Task: estimate the r²SCAN-D4//ωB97X-D3(BJ) result for the gas-phase dissociative ionization e⁻ + GaMe(NMe2) → GaMe⁺ + NMe2 + 2 e⁻ (remark: not checked against measurements).
Answer: 0 K thermochemical threshold energy 9.31 eV

Q: What does CCSD(T)//ωB97X-D3(BJ) give for the electron-impact fragmentation of InF₃(CO) gas into the cation InF₂(CO)⁺ and the atomic anion F⁻ (remark: not checked against measurements)?
A: The 0 K thermochemical threshold energy is 9.58 eV.

Task: estimate the ωB97M-V//ωB97X-D3(BJ) result for the gas-phase dissociative ionization e⁻ + Ir(thd)(CO)2 → Ir(CO)2 + thd⁺ (rearranged) + 2 e⁻ (thd: 2,2,6,6-tetramethyl-3,5-heptanedionato) (remark: not checked against measurements).
Answer: 0 K thermochemical threshold energy 10.53 eV

Q: What does r²SCAN-D4//ωB97X-D3(BJ) give for the gas-phase dissociative ionization e⁻ + WOF4(AsH3) → WOF4 + AsH3⁺ + 2 e⁻ (remark: not checked against measurements)?
A: The 0 K thermochemical threshold energy is 10.05 eV.

Q: What does B2GP-PLYP-D3(BJ)//ωB97X-D3(BJ) give for the gas-phase ion-pair process e⁻ + SeO₂(OH)₂ → SeO₂(OH)⁺ + OH⁻ + e⁻ (remark: not checked against measurements)?
A: The 0 K thermochemical threshold energy is 11.25 eV.

Q: What does ωB97M-V//ωB97X-D3(BJ) give for the fragmentation of an isolated ZrF₄(PH₃) molecule into ZrF₄⁻ and PH₃ upon electron attachment (remark: not checked against measurements)?
A: The 0 K thermochemical threshold energy is -0.20 eV.

Q: What does CCSD(T)//ωB97X-D3(BJ) give for the electron-impact fragmentation of SiH₂(NiPr₂) gas into the cation SiH(NiPr₂)⁺ and the atomic anion H⁻ (remark: not checked against measurements)?
A: The 0 K thermochemical threshold energy is 9.12 eV.

Task: estimate the PBE0-D3(BJ)//ωB97X-D3(BJ) result for the gas-phase dissociative electron attachment e⁻ + TaF4(SMe) → TaF4 + SMe⁻ (remark: not checked against measurements).
Answer: 0 K thermochemical threshold energy 1.53 eV

Q: What does B2GP-PLYP-D3(BJ)//ωB97X-D3(BJ) give for the gas-phase ion-pair formation e⁻ + P(O)H2 → PH2⁺ + O⁻ + e⁻ (remark: not checked against measurements)?
A: The 0 K thermochemical threshold energy is 13.00 eV.

Task: estimate the CCSD(T)//ωB97X-D3(BJ) result for the gas-phase dissociative electron attachment e⁻ + MoHF5 → MoF5⁻ + H (remark: not checked against measurements; some of this molecule's thresholds have a large triples correction).
Answer: 0 K thermochemical threshold energy -2.19 eV

Q: What does B2GP-PLYP-D3(BJ)//ωB97X-D3(BJ) give for the BCl(OSiH₃) + Cl⁻ channel of DEA to gaseous BCl₂(OSiH₃) (remark: not checked against measurements)?
A: The 0 K thermochemical threshold energy is 1.54 eV.

Q: What does PBE0-D3(BJ)//ωB97X-D3(BJ) give for CF₂ICFI⁺ formation from gas-phase CF₂ICF₂I (e⁻ + CF₂ICF₂I → CF₂ICFI⁺ + F + 2e⁻) (parent molecule: tetrafluoro-1,2-diiodoethane)?
A: The 0 K thermochemical threshold energy is 12.71 eV.